Simulation summary

Formula  Space group  System  Method  Result
orthorhombic Mo6Ta2TiZr  Amm2, #38  ε_biax = -0.5% in the (001) plane  PET-OMat-S (machine-learned potential)  strain energy 0.613 meV/atom; half-trace of the in-plane stress tensor (compression negative) -1.156 GPa
rhombohedral ordered W0.5Mo0.5O3  R3m, #160  uniaxially strained by -1% along [0001]  PBEsol  strain energy 0.642 meV/atom; uniaxial stress (+ tensile, − compressive) -1.477 GPa
CuPt-ordered Ga0.5Al0.5As  R3m, #160  ε_biax = +0.75% in the (0001) plane  PBEsol  strain energy 1.115 meV/atom; half-trace of the in-plane stress tensor (compression negative) 1.164 GPa
orthorhombic GaLaO3  -  +3.6% [100]/[010] shear strain  BEEF-vdW  strain energy 4.790 meV/atom; τ_shear 3.391 GPa
AgAlS2  P3m1  +3% biaxial strain in the (0001) plane, other dimensions held  WC  strain energy 17.52 meV/atom; half-trace of the in-plane stress tensor (compression negative) 4.907 GPa
wurtzite CdS  P63mc, #186  uniaxially strained by +1.5% along [1-100]  Stillinger-Weber (force field)  strain energy 1.804 meV/atom; uniaxial stress (+ tensile, − compressive) 1.549 GPa
spinel Si3N4  -  uniaxially strained by +2.4% along [001], zero transverse strain  PBEsol  strain energy 7.575 meV/atom; uniaxial stress (+ tensile, − compressive) 12.08 GPa
InGa2AlAs4  Pmm2  +1.6% biaxial strain in the (001) plane  PBEsol  strain energy 3.702 meV/atom; half-trace of the in-plane stress tensor (compression negative) 1.516 GPa